Computed values

Q: What does B3LYP-D4/C-PCM give for the third transition state in the aqueous cleavage of the Si-O bond of Si(OSiH3)(OH)2-OH (a cluster model of SiO2) by HF with H3PO4 (3 further explicit waters, etchant at 1 mol/L, its parts already together, associative path; at this point: Si-O breaks)?
A: The Si–O_LG distance (LG: leaving group) is 2.234 angstrom and the abs(ν_imag) is 115 cm⁻¹.

Task: estimate the B3LYP-D4/C-PCM result for the intermediate in the aqueous cleavage of the Si-O bond of Si(OH)3-OSi(OH)3 (a cluster model of SiO2) by H3PO4 (4 further explicit waters, etchant at 1 mol/L, associative path; at this point: adduct).
Answer: Si–O_LG distance (LG: leaving group) 1.642 angstrom

Task: estimate the B3LYP-D4/C-PCM result for the second intermediate in the aqueous cleavage of the Si-O bond of SiF3-OSi(OH)3 (a cluster model of SiO2) by F⁻ (2 further explicit waters, etchant at 1 mol/L, associative path; at this point: adduct).
Answer: Si–O_LG distance (LG: leaving group) 1.730 angstrom

Q: What does ωB97X-D3(BJ) give for the initial complex of Si(CH₃)₃(OCH₃) with Al(CH₃)₃ on the gas-phase ligand-exchange pathway to Si(CH₃)₄ + Al(CH₃O)(CH₃)₂ (singlet state)?
A: The silicon–oxygen distance for the bond that the reaction cleaves is 1.71 angstrom, the Mayer bond order of the reaction's scissile Si–O bond is 0.87, the aluminum–carbon distance for the bond that the reaction cleaves is 1.98 angstrom, the Mayer bond order of the reaction's scissile Al–C bond is 1.04, the r_Si–C (bond formed during the reaction) is 3.71 angstrom and the MBO(Si–C) for the bond formed during the reaction is 0.00.

Q: What does B3LYP-D4/C-PCM give for the first transition state in the aqueous cleavage of the Si-O bond of Si(OSiH3)F2-OSiH3 (a cluster model of SiO2) by HF2⁻ (6 further explicit waters, etchant at 1 mol/L, associative path; at this point: Si-F forms)?
A: The Si–O_LG distance (LG: leaving group) is 1.609 angstrom, the abs(ν_imag) is 123 cm⁻¹, the internuclear distance of the nascent Si–F bond is 2.377 angstrom and the bond angle between the attacking and departing groups is 80 degrees.

Q: What does B3LYP-D4/C-PCM give for the second transition state for cleavage of the Si–O bond in the SiGe cluster model Si(GeH₃)₃-OH by HF₂⁻ in water (3 further explicit waters, etchant at 1 mol/L, associative path; at this point: Si-O breaks and H transfer)?
A: The Si–O_LG distance (LG: leaving group) is 2.001 angstrom and the abs(ν_imag) is 123 cm⁻¹.

Q: What does B3LYP-D4/C-PCM give for the first transition state in the aqueous cleavage of the Si-O bond of Si(CH3)(OH)2-OSiH3 (a cluster model of a low-k organosilicate) by acid hydrolysis with H3O⁺ (6 further explicit waters, etchant at 1 mol/L, associative path; at this point: Si-O forms and H transfer)?
A: The Si–O_LG distance (LG: leaving group) is 1.870 angstrom, the abs(ν_imag) is 292 cm⁻¹, the internuclear distance of the nascent Si–O bond is 1.918 angstrom and the bond angle between the attacking and departing groups is 175 degrees.

Q: What does B3LYP-D4/C-PCM give for the second transition-state structure for breaking the Si-O bond between Si(OSiH₃)(OH)₂ and OSiH₃ in a SiO₂ cluster model through acid hydrolysis by H₃O⁺ in aqueous solution (2 further explicit waters, etchant at 1 mol/L, associative path; at this point: Si-O breaks and H transfer)?
A: The Si–O_LG distance (LG: leaving group) is 2.274 angstrom and the abs(ν_imag) is 156 cm⁻¹.